optB88-vdW//rev-vdW-DF2 predicts that breakdown of WO(CH3)F3 already adsorbed on tungsten (110) into WOF3* and CH3* (remark: this method puts whole depositions too far uphill) has a reaction energy for separately adsorbed reactants and products of -1.02 eV.

LDA on r2SCAN+rVV10 geometries predicts that a free-standing (111) film of 2 cation layers cut from monoclinic (P21/c) ZrO2 (with 4 H2O taken up on each face per 49 Å² cell) (remark: the same calculation in r2SCAN+rVV10 missed its lab check) has a surface energy γ (mean of both faces, relative to the crystal and free H2O at 0 K) of -0.51 J/m^2 and an adsorption energy per H2O relative to the bare film (negative if favorable) of -1.545 eV.

PBE0-D3(BJ)//ωB97X-D3(BJ) gives the gas-phase dissociative ionization e⁻ + W(CO)5(NCMe) → W(CO)5⁺ + MeCN + 2 e⁻ (NCMe: acetonitrile) (remark: not checked against measurements) a 0 K thermochemical threshold energy of 9.90 eV.

transition-state theory on rev-vdW-DF2//r2SCAN+rVV10 predicts that the reaction O-H* + TiCl4 → O-TiCl3* + HCl at a full inhibitor layer of aniline (bound by aniline + OH* → C6H6N* + H2O; 2.7 per nm²), less one molecule per cell, on amorphous TiO2 with 4.1 OH per nm² (1.46 nm² cell, gas at 10 Pa) (remark: not checked against measurements; one patch of a glass that a learned potential made; with estimated vibrations) has a kB T² d ln k/dT for the reaction from the adsorbed state at 250 °C of 0.83 eV, a log10 k_fwd (k_fwd in s⁻¹, adsorbed reactant) at 250 °C of 5.1, a log kb (base 10, backward reaction, s⁻¹) at 250 °C of 11.5, an Arrhenius desorption energy E_des of the gaseous product, T = 250 °C of 0.25 eV, a log10[k_des(product) (s⁻¹)] at 250 °C of 12.8 and a log10 of the reaction probability at 250 °C of 0.0.

r²SCAN predicts that Ti on Ta's site in amorphous Ta50C25N25 (mean over sites) (remark: not checked against measurements; a learned potential made the glass) has a ΔE_sub, reference: bulk Ti, bulk Ta of -0.85 eV.

RPBE-D3//r2SCAN+rVV10 predicts that Pt(PF3)4 adsorbed on the hydroxylated (0001) surface of α-Al2O3, with 15.3 bridging OH groups per nm² (adsorbed without dissociation, 0.73/nm²) (remark: not checked against measurements) has an adsorption energy, negative when adsorption is favourable of -0.70 eV.

r2SCAN-D4/SMD//B3LYP-D4 with no outer waters predicts that the complex formation step NH3 + [Cr(NH3)5(H2O)]³⁺ ⇌ [Cr(NH3)6]³⁺ + H2O in aqueous medium (remark: the same calculation in ωB97M-V/SMD missed its lab check; the method's mean absolute error on like measurements is 8.8 log units) has a log K for binding at 25 °C of 4.9.

r2SCAN+rVV10 predicts that the P21/c monoclinic phase of ZrO2 with Mg dopants at 3.12% of cation sites and charge-neutralizing O vacancies at 1.56% of sites (epitaxial constraint: polar phase (001), biaxial strain -2%, orientation of lowest energy for this phase, 1 SQS, Zr31MgO63) has an effective coordination of Mg atoms of 5.7, an average length of bonds to Mg of 2.092 Å, an effective coordination of Zr atoms of 6.6, an average length of bonds to Zr of 2.119 Å, an effective coordination of O atoms of 3.4 and an average length of bonds to O of 2.119 Å.

HSE06 on r2SCAN geometries gives an In atom (bonded to 5 O; 2.97 Å from the defect) at interstitial H (charge +1; as a hydroxyl; nearest metals In at 2.6 Å, In at 2.7 Å, In at 2.7 Å, In at 2.8 Å and In at 3.0 Å) in amorphous In-Zn-O with In:Zn = 5:1 (remark: such values missed their lab check, which had only other elements; a learned potential made the glass) a C_Q(¹¹⁵In) of 219 MHz.

LAK on r2SCAN geometries gives an O atom (bonded to 1 In and 3 Ga; to 3 Ga without the defect; 3.36 Å from the defect) at an O vacancy (charge 0; the missing O was bonded to 1 In and 3 Ga; nearest metals In at 1.8 Å, Ga at 1.9 Å, Ga at 2.3 Å, Ga at 2.3 Å and Ga at 3.2 Å) in amorphous In-Ga-O with In:Ga = 1:2 (remark: such values missed their lab check; a learned potential made the glass) a C_Q(¹⁷O) of 2.23 MHz.

optB88-vdW//rev-vdW-DF2 gives an adlayer of (CH3)3CN on Si-terminated Mo5Si3(110) (1.68 nm² cell) (remark: not checked against measurements) an average formation energy per adsorbate at a coverage of 4.2 nm⁻², relative to gas-phase CH4, NH3 and H2 of 2.05 eV.

HSE06 gives B on Si's site next to N on O's site in alpha-quartz SiO2 (P3221) (charge 0, spin 1, about C1 symmetry, nucleus: O with 1 B at 1.42 Å and 1 Si at 1.59 Å, 2.45 Å from the atom with the most spin) (remark: the ground state is unsure; HSE06, which gave the structure, may spread the hole too far) a p-projected spin magnetization within the atom's PAW sphere of 0.030 electrons.